HSE06 predicts that Pb5S2I6 [No. 12] has a calculated band gap of 2.45 eV. Experiment gives it an optical gap of 2.0 eV (single crystal, 298 K, approximate value, reflectance).
HSE06 gives BaSnH3 [C2/m] a calculated band gap of 0.97 eV.
DD-r²SCANH with spin-orbit coupling predicts that Lu2ZnZrO6 [No. 36] has a calculated band gap of 6.18 eV.
HSE06 gives Ca(BrO3)2 [No. 43] a calculated band gap of 5.96 eV.
r²SCAN+rVV10 predicts that RhTe6Br3 [No. 167] has a calculated band gap of 1.30 eV.
HSE06 gives BeWO4 (beryllium tungstate) [No. 216] a calculated band gap of 6.31 eV.
r2SCAN predicts that Nb2FeC [No. 194] (without spin polarization) has a calculated band gap of 0.00 eV.
HSE06 gives RhSbO4 [No. 109] a calculated band gap of 1.98 eV.
HSE06 predicts that KAcS2 [No. 166] has a calculated band gap of 3.81 eV.
DD-RSH-CAM with spin-orbit coupling predicts that SrSnN2 [R-3m] has a calculated band gap of 2.24 eV.
HSE06 gives RbNa2VO4 [I-42m] a calculated band gap of 5.49 eV.
HSE06+D3 gives Na2AuO2 [No. 72] a calculated band gap of 0.00 eV.
r²SCAN+rVV10 predicts that ScIBr [No. 2] has a calculated band gap of 0.49 eV.
HSE06+D3 predicts that NaBiO2 [No. 9] has a calculated band gap of 2.23 eV.
r2SCAN gives Rb2NaLuF6 [No. 225] a calculated band gap of 6.46 eV.
r2SCAN gives Na2YSbS4 [P2/m] a calculated band gap of 1.76 eV.
r2SCAN gives OsIrCu2Zn4 [No. 38] a calculated band gap of 0.00 eV.
r2SCAN predicts that inverse spinel Mg2TiO4 [Imma] has a calculated band gap of 3.13 eV.
r²SCAN+U predicts that Li3Fe2PdF12 [I41md] has a calculated band gap of 0.84 eV.
GW (G0W0 from r²SCAN) predicts that cubic potassium bromoplatinate (start: r²SCAN) has a calculated band gap of 3.05 eV.
r2SCAN gives Rb2AgRhCl6 [Fm-3m] a calculated band gap of 1.03 eV.
r2SCAN predicts that PtAuF6 [No. 2] has a calculated band gap of 0.93 eV.
r²SCAN+U gives BeMoO4 (beryllium molybdate) [No. 20] a calculated band gap of 4.43 eV.
PBE gives rocksalt mercuric selenide a calculated band gap of 0.00 eV. As measured, HgSe (F-43m) has a band gap of 0.0 eV (zero-gap material).